Q: What does HSE06 give for Zn₂BaSi₂O₇ (Cmcm)?
A: The optical dielectric constant is 2.76, the index of refraction (n) is 1.66, the optical birefringence is 0.045, the reflectivity below the band gap is 0.062 and the α_el is 14.9 Å³ per formula unit.

Q: What does HSE06 with spin–orbit coupling give for p-type carriers in aluminium titanate (Al₂TiO₅) (Cmc2₁)?
A: The thermopower at 900 K for a doping level of 1e+18 cm⁻³ is 870 μV/K, the thermopower at 900 K for a doping level of 1e+19 cm⁻³ is 672 μV/K, the thermopower at 900 K for a doping level of 1e+20 cm⁻³ is 473 μV/K and the thermopower at 900 K for a doping level of 1e+21 cm⁻³ is 277 μV/K.

Q: What does r2SCAN give for VFe₃Se₄ (P4̄)?
A: The per-axis rms displacement of Fe atoms from equilibrium at 298 K is 0.121 Å, the per-axis rms displacement of V atoms from equilibrium at 298 K is 0.094 Å and the per-axis rms displacement of Se atoms from equilibrium at 298 K is 0.114 Å.

Q: What does r2SCAN give for Ca2GaGeN (P21/m) (at 600 K)?
A: The median group velocity of heat-carrying phonons along the direction of highest thermal conductivity is 2.2 km s⁻¹ and the median phonon scattering time for heat-carrying modes in the direction of best heat conduction is 3.8 ps.

Task: estimate the r2SCAN+U and HSE06 result for Bi2NiAlO6 (R3) (remark: signs depend on the cell's orientation).
Answer: piezo coefficient d11 -1.8 pC/N, piezo coefficient d14 -2.5 pC/N, piezo coefficient d15 18.8 pC/N, piezo coefficient d22 3.1 pC/N, piezo coefficient d31 2.4 pC/N and piezo coefficient d33 10.5 pC/N

Task: estimate the r2SCAN result for RhCaSr₃O₆ (R3̄c).
Answer: Rh–O nearest-neighbor distance 2.03 Å, Ca–O nearest-neighbor distance 2.33 Å and Sr–O nearest-neighbor distance 2.55 Å

Task: estimate the r2SCAN result for potassium triniobate (KNb₃O₈) (Cmcm) (T = 300 K).
Answer: κ_L,a 5.2 W m-1 K-1, lattice thermal conductivity κ_l in the b direction 1.1 W m-1 K-1 and κ_L along c 2.1 W m-1 K-1

Q: What does r2SCAN give for sodium hexafluorogallate (Na₃GaF₆) (P2₁/c)?
A: The vibrational free energy F_vib at T = 50 K is 48 meV per atom, the vibrational free energy F_vib at T = 100 K is 45 meV per atom, the vibrational free energy F_vib at T = 200 K is 33 meV per atom, the vibrational free energy F_vib at T = 298 K is 11 meV per atom, the vibrational free energy F_vib at T = 600 K is -96 meV per atom and the vibrational free energy F_vib at T = 1000 K is -295 meV per atom.